{"compound": "gas-phase reaction Sn(acnac)2 → Sn(acnac) + acnac", "system": "acnac: 4-methylamino-3-penten-2-onato", "method": "ωB97M-V//PBE0-D3(BJ)", "remark": "not checked against measurements", "enthalpy of bond dissociation at 298 K [kJ/mol]": 327.2, "reaction Gibbs free energy at 298 K and 1 bar [kJ/mol]": 256, "reaction Gibbs free energy at 500 K and 1 bar [kJ/mol]": 208, "reaction Gibbs free energy at 700 K and 1 bar [kJ/mol]": 162}
{"compound": "breakup of the free negative ion ReO2Cl⁻ into ReO2⁻ and Cl fragments", "method": "ωB97M-V//ωB97X-D3(BJ)", "remark": "not checked against measurements", "fragmentation energy at 0 K [eV]": 4.70}
{"compound": "clean NiSi(010) (Pnma setting, b the shortest axis)", "system": "C atom (in CH3Ga; bonded to 3 H and Ga) of reacted GaMe3 (split into CH3Ga (on Ni and Si) and 2 × CH3 (on Si)), adsorption density 0.89 nm⁻²", "method": "r2SCAN+rVV10", "remark": "the thin slab distorts; the surface is metastable, as it has a lower form; other products may be lower", "d_C-H [Å]": 1.09, "d_C-Ga [Å]": 1.97, "height above the topmost non-hydrogen atom of the adsorbate-free surface [Å]": 3.5}
{"compound": "amorphous In-Ga-Zn-O (In:Ga:Zn = 1:3:6)", "system": "O atom (neighbours Ga at 1.83 Å (which has 4 O), Zn at 1.95 Å (4 O), Zn at 1.95 Å (4 O)), undefected host, quenched structure no. 3, broadening width 1 eV, energies corrected to reproduce the experimental peak in ZnO", "method": "LAK with a full core hole on r2SCAN geometries", "remark": "such values missed their lab check; a learned potential made the glass", "oxygen K-edge XAS onset (0.25 Mb cross-section threshold) [eV]": 532.16, "spectral centroid Ec of the oxygen K-edge absorption in the range 528 to 548 eV [eV]": 538.60, "position of the 1st of 2 absorption peaks at the O K edge [eV]": 536.0, "photon energy of O K-edge absorption peak 2 of 2 [eV]": 544.4}
{"compound": "gas-phase electron-impact dissociative ionization As(CF3) + e⁻ → As⁺ + CF3 + 2e⁻", "method": "r2SCAN-D4//ωB97X-D3(BJ)", "remark": "not checked against measurements; an atom's spin-orbit lowering may be too small", "minimum energy thermochemically required for the reaction at 0 K [eV]": 12.25}
{"compound": "gaseous MoCl4(PMe3)2", "system": "name: tetrachlorobis(trimethylphosphine)molybdenum", "method": "ωB97M-V//ωB97X-D3(BJ)", "ground-state spin multiplicity (2S + 1)": 3}
{"compound": "ZrO2 (polar orthorhombic Pca2₁) doped with Gd on 6.25% of the cation sublattice and charge-balanced by vacancies on 1.56% of O sites", "system": "(001) film, equibiaxial strain -2%, one SQS realization (Zr30Gd2O63), lowest unconstrained path found for polarization switching in 32 f.u.", "method": "DFT (LDA)", "remark": "not checked against measurements", "ferroelectric switching barrier [meV per formula unit]": 19.2}
{"compound": "N-for-O substitution at a (011)-plane 90° domain wall with head-to-tail polarization in the Pca2_1 phase of Hf0.5Zr0.5O2", "system": "a twin that exchanges b and c, by the operation (a,c,b), cations ordered in planes that alternate along a, charge -1, defect at (0.25, 0.75, 0.75) of the non-polar parent's cell, 3-fold O site, one defect per 75 Å² of wall, wall moving with oxygen staying in its cation tetrahedron", "method": "PBEsol on r2SCAN+rVV10 geometries", "remark": "not checked against measurements; the periodic cell distorts the wall's potential step; the wall slides freely from some places; uncorrected for its images' field, which can attract the wall", "maximum cumulative energy rise as the domain wall passes the defect, easier direction [eV]": 0.182, "overall energy barrier for the domain wall to pass the defect, harder direction [eV]": 0.212}
{"compound": "Zn2CaSi2", "space_group": "I4/mmm, No. 139", "system": "DFT-r2SCAN optimised crystal structure", "method": "DFT-r2SCAN", "Fermi velocity averaged over the Fermi surface [×10⁵ m/s]": 9.24}
{"compound": "Co2(CO)8 adsorbed on hydroxylated α-Al2O3(0001), with 15.3 bridging OH per nm²", "system": "coverage 0.73 per nm², intact", "method": "RPBE-D3//r2SCAN+rVV10", "remark": "not checked against measurements", "E_ads (negative for stable adsorption) [eV]": -0.61}
{"compound": "hydroxylated m-ZrO2(-111) with 4.5 bridging OH/nm²", "system": "reaction O-H* + Hf(NMe2)4 → O-Hf(NMe2)3* + HNMe2 (Hf(NMe2)4 = tetrakis(dimethylamido)hafnium) at a full inhibitor layer of aniline (bound by aniline + OH* → C6H6N* + H2O; 2.3 per nm²), 1.33 nm² supercell", "method": "HSE06-D3(BJ)//r2SCAN+rVV10", "remark": "not checked against measurements", "energy of the adsorbed products relative to the separated reactants [eV]": -1.73, "net reaction energy with reactants and products at infinite separation [eV]": -1.25}
{"compound": "gas-phase dissociative ionization e⁻ + TMDSO → (CH3)2SiHOSi(CH3)2⁺ + H + 2 e⁻", "system": "parent molecule: 1,1,3,3-tetramethyldisiloxane", "method": "CCSD(T)//ωB97X-D3(BJ)", "remark": "not checked against measurements", "minimum energy thermochemically required for the reaction at 0 K [eV]": 9.90}